DFT results

A substitutional Ge impurity at the In site (Ge_In) in Y4InSnC2 (space group No. 187) (1 in 4) was studied in HSE06, where its density of states within about 0.4 eV of the Fermi level equals 0.227 states/eV per atom.
Zr3IrCoNiAl3 (space group P3) was studied in PBEsol, where its density of states within about 0.4 eV of the Fermi level equals 0.552 states/eV per atom.
A substitutional Ge impurity at the C site (Ge_C) (next to 3 Ta and 3 V) in Ta3V2C5 (space group No. 12) (1 in 15) was studied in rMS-RPBEl, where its density of states within about 0.4 eV of the Fermi level equals 0.357 states/eV per atom.
Within HSE06, a substitutional Hf impurity at the Nb site (Hf_Nb) in NbW7 (space group No. 123) (1 in 4) is found to have a density of states within about 0.4 eV of the Fermi level of 0.310 states/eV per atom.
Within PBEsol, SrNiCuZn (space group No. 160) is found to have a density of states within about 0.4 eV of the Fermi level of 0.500 states/eV per atom.
Within r2SCAN, a neutral In vacancy in InSn2Se4 (space group I-42d) (28-atom cell) is found to have a density of states within about 0.4 eV of the Fermi level of 0.240 states/eV per atom.
Within r2SCAN, a substitutional Co impurity at the Pt site (Co_Pt) in Pt2PdAl (space group No. 127) (1 in 16) is found to have a density of states within about 0.4 eV of the Fermi level of 0.495 states/eV per atom, a spin polarisation near the Fermi level of -8.14 %, a net spin moment of the cell of 3.068 μB and a largest spin moment on one atom of 2.056 μB.
Within HSE12, a substitutional Pt impurity at the Ir site (Pt_Ir) (site 1 of 2) in BaIr (space group No. 194) (1 in 16) (remark: doubtful: the cells may differ in a second way, such as a distortion that only some of them made, so their differences needn't come from the stated change) is found to have a density of states within about 0.4 eV of the Fermi level of 0.567 states/eV per atom.
Within vdW-DF3-opt1, LaPt2Zn2 (space group No. 139) is found to have a density of states within about 0.4 eV of the Fermi level of 0.454 states/eV per atom.
A substitutional Rh impurity at the Co site (Rh_Co) in VCo3 (space group No. 221) (1 in 24) was studied in HSE06, where its density of states within about 0.4 eV of the Fermi level equals 0.354 states/eV per atom.
Within optPBE-vdW, a substitutional Fe impurity at the Co site (Fe_Co) (site 1 of 5) in Ru3Ir2Co5 (space group No. 156) (20% Fe) is found to have a density of states within about 0.4 eV of the Fermi level of 1.200 states/eV per atom, a spin polarisation near the Fermi level of -9.65 %, a net spin moment of the cell of 7.982 μB and a largest spin moment on one atom of 2.425 μB.
Within GAM, neutral O at an interstitial site (O_i) in Pd5Ag (space group No. 123) (54-atom cell) is found to have a density of states within about 0.4 eV of the Fermi level of 1.442 states/eV per atom.
Within PBEsol, hollandite-type KCr4O8 is found to have a density of states within about 0.4 eV of the Fermi level of 0.346 states/eV per atom, a spin polarisation near the Fermi level of 99.32 % and a largest spin moment on one atom of 1.964 μB.
Zr substituting for Sc in ScRhAu2 (space group P4/mmm) (1 in 8) was studied in HSE06, where its density of states within about 0.4 eV of the Fermi level equals 0.181 states/eV per atom.
Neutral antisite Al on the Cu sublattice (Al_Cu) in AgCuAl4 (space group No. 156) (24-atom cell) was studied in r²SCAN+D3(BJ), where its density of states within about 0.4 eV of the Fermi level equals 0.280 states/eV per atom.
A substitutional S impurity at the P site (S_P) (7-fold site) in Sc2Ru12P7 (space group No. 174) (1 in 14) was studied in r²SCAN+D3(BJ), where its density of states within about 0.4 eV of the Fermi level equals 0.435 states/eV per atom.
Within rMS-RPBEl, a substitutional Hf impurity at the Ba site (Hf_Ba) (site 1 of 2) in Ba3CaRu2O9 (space group No. 164) (1 in 6) (remark: doubtful: the average over energy may be far from the value at the Fermi level itself, and can even change the other way) is found to have a density of states within about 0.4 eV of the Fermi level of 0.629 states/eV per atom.
Within PBEsol, a substitutional Fe impurity at the Mn site (Fe_Mn) (4-fold site) in Y3Mn3S8 (space group No. 166) (1 in 6) (remark: not the ground state) is found to have a density of states within about 0.4 eV of the Fermi level of 0.310 states/eV per atom, a spin polarisation near the Fermi level of 2.17 %, a net spin moment of the cell of 27.38 μB and a largest spin moment on one atom of 4.109 μB.
Sc3Cu4Sn2 (space group No. 157) was studied in HSE06, where its density of states within about 0.4 eV of the Fermi level equals 0.440 states/eV per atom.
Within OFR2, Ti4Fe3Pd (space group No. 123) is found to have a density of states within about 0.4 eV of the Fermi level of 0.773 states/eV per atom, a spin polarisation near the Fermi level of 17.94 % and a largest spin moment on one atom of 1.351 μB.
Within optB88-vdW, a neutral missing Mo atom (v_Mo) in W2MoCo3 (space group No. 25) (36-atom cell) is found to have a density of states within about 0.4 eV of the Fermi level of 1.244 states/eV per atom, a spin polarisation near the Fermi level of -10.20 %, a net spin moment of the cell of 7.003 μB and a largest spin moment on one atom of 0.791 μB.
Within LDA, Mn2Fe5Co (space group No. 156) is found to have a density of states within about 0.4 eV of the Fermi level of 1.315 states/eV per atom.
Within PBEsol, HfZrRuSi2 (space group No. 12) is found to have a density of states within about 0.4 eV of the Fermi level of 0.503 states/eV per atom.
Within HSEsol, TiWN (space group No. 109) is found to have a density of states within about 0.4 eV of the Fermi level of 0.390 states/eV per atom.